According to DFT-r2SCAN, ZnTeO4 [F-43m] has a shear elastic modulus of 9 GPa and an elastic modulus of 27 GPa.

According to DFT-r2SCAN, Hf2BN [Cmcm, orthorhombic] has a shear elastic modulus of 148 GPa and an elastic modulus of 368 GPa.

According to r2SCAN+U, V5O9 [P1, triclinic] has a shear elastic modulus of 83 GPa and an elastic modulus of 217 GPa.

According to DFT-r2SCAN, Y2OSe2 [C2/m] has a shear elastic modulus of 28 GPa and an elastic modulus of 71 GPa.

At the DFT-r2SCAN level, delafossite AgAlO2 [R-3m] shows a shear elastic modulus of 64 GPa and an elastic modulus of 171 GPa.

According to DFT-r2SCAN, Ti6ZnSn [Pm-3] has a shear elastic modulus of 62 GPa and an elastic modulus of 157 GPa.

At the DFT-r2SCAN level, Ca2ZrTiGe2O10 [P-1, triclinic] shows a shear elastic modulus of 63 GPa and an elastic modulus of 161 GPa.

At the DFT-r2SCAN level, trigonal Mg3As2 shows a shear elastic modulus of 26 GPa and an elastic modulus of 69 GPa.

According to DFT-r2SCAN, Ca2PN3 [Cmce, orthorhombic] has a shear elastic modulus of 76.7 GPa and an elastic modulus of 192 GPa.

According to r2SCAN+U, Ti6VO12 [P1] has a shear elastic modulus of 85 GPa and an elastic modulus of 224 GPa.

According to DFT-r2SCAN, HfSi2O6 [C2/c] has a shear elastic modulus of 62 GPa and an elastic modulus of 155 GPa.

At the DFT-r2SCAN level, Ca2Al3Si [R-3m] shows a shear elastic modulus of 50 GPa and an elastic modulus of 119 GPa.